Calculations on the Y-Ni-In compound YNiIn₂ (Cmcm) (DFT-r2SCAN optimised structure, a0 < c0 < b0) with HSE yield a ρ₀λ product along a (constant mean free path approximation) of 14.6 ×10⁻¹⁶ Ω m², a ρλ along the b axis at constant λ of 21.4 ×10⁻¹⁶ Ω m², a resistivity–mean free path product for transport along c, constant-λ approximation of 23.4 ×10⁻¹⁶ Ω m² and a ρ×λ figure of merit (constant mean free path, from the isotropic average of the conductivity tensor) of 19.0 ×10⁻¹⁶ Ω m². Calculations on BLaNNi (P4/nmm) (r2SCAN-relaxed structure) with r²SCAN + SOC yield a ρ₀λ product along a (constant mean free path approximation) of 10.2 ×10⁻¹⁶ Ω m², a resistivity–mean free path product for transport along c, constant-λ approximation of 20.3 ×10⁻¹⁶ Ω m² and a ρ×λ figure of merit (constant mean free path, from the isotropic average of the conductivity tensor) of 12.2 ×10⁻¹⁶ Ω m². With GGA-PBEsol, we obtain for zirconium cobalt phosphide (ZrCoP) (Pnma) (at the r2SCAN equilibrium geometry, lattice constants ordered b < a < c) a ρ₀λ product along a (constant mean free path approximation) of 166 ×10⁻¹⁶ Ω m², a ρλ along the b axis at constant λ of 87.1 ×10⁻¹⁶ Ω m², a resistivity–mean free path product for transport along c, constant-λ approximation of 113 ×10⁻¹⁶ Ω m² and a ρ×λ figure of merit (constant mean free path, from the isotropic average of the conductivity tensor) of 114 ×10⁻¹⁶ Ω m². Calculations on ScNi2In (Fm-3m) with HSE (remark: not checked against measurements; this method has a lower state, which isn't used) yield a ρ₀λ product (constant mean free path approximation) of 9.06 ×10⁻¹⁶ Ω m².